First-principles data

1. PtAu₂Zn (space group P4mm, tetragonal), Ni(Zn), 1 in 8: r2SCAN+rVV10 DOS within ~0.4 eV of E_F 0.334 states/eV per atom
2. Ti₂Ir₂SiGe (space group Pmn2₁, orthorhombic): HSE12 DOS within ~0.4 eV of E_F 0.455 states/eV per atom, ΔE_mix vs. Pnma TiIrSi and Pnma TiIrGe 2.845 meV atom⁻¹
3. NbRh₃ (space group Pm3̄m, cubic), Si(Rh), 4.17% Si: GGA-PBEsol DOS within ~0.4 eV of E_F 0.565 states/eV per atom
4. YPtPdIn (space group F4̄3m, cubic): GGA-PBEsol DOS within ~0.4 eV of E_F 0.489 states/eV per atom
5. Sr2Ir4GeSb3 (space group P-4m2): HSE12 (remark: doubtful: the average over energy may be far from the value at the Fermi level itself, and can even change the other way) DOS within ~0.4 eV of E_F 0.341 states/eV per atom
6. ScFe₂CP (space group Cmcm, orthorhombic): HSE06 DOS within ~0.4 eV of E_F 0.311 states/eV per atom
7. AuCu I: PBEsol+D3(BJ) DOS within ~0.4 eV of E_F 0.304 states/eV per atom
8. EuCuSb (space group P6₃/mmc, hexagonal): GGA-PBEsol DOS within ~0.4 eV of E_F 2.427 states/eV per atom, spin polarisation near the Fermi level 95.72 %, maximum local spin moment 6.840 μ_B
9. Hf₂NiAs (space group P2₁/m, monoclinic): r²SCAN DOS within ~0.4 eV of E_F 0.587 states/eV per atom
10. Au₃In₄Sb₂ (space group P3m1, trigonal), Ni(Au) (next to 7 In and 1 Sb), 1 in 12: LDA DOS within ~0.4 eV of E_F 0.361 states/eV per atom
11. KBa₃Nb₄O₁₂ (space group P4/mmm, tetragonal): SCAN+rVV10 DOS within ~0.4 eV of E_F 0.229 states/eV per atom
12. V₂MoAu (space group P4/mmm, tetragonal): r2SCAN+D3(BJ)-ATM DOS within ~0.4 eV of E_F 1.037 states/eV per atom
13. TaCoSi (space group Pnma, orthorhombic), Al(Si), 1 in 8: GGA-PBEsol DOS within ~0.4 eV of E_F 0.517 states/eV per atom
14. rock-salt zirconium(IV) carbide (space group Fm3̄m, cubic), Sc(Zr), 1 in 16: r2SCAN+SOC DOS within ~0.4 eV of E_F 0.157 states/eV per atom
15. CaHf₄S₈ (space group R3̄m, rhombohedral), Cr(Hf) (site 1 of 2), 1 in 8: GGA-PBEsol DOS within ~0.4 eV of E_F 0.326 states/eV per atom, spin polarisation near the Fermi level -0.20 %, net magnetic moment of the simulation cell (spin only) 2.227 μ_B, maximum local spin moment 2.390 μ_B
16. In₅Bi₂Te (space group Fmm2, orthorhombic): HSE06 DOS within ~0.4 eV of E_F 0.389 states/eV per atom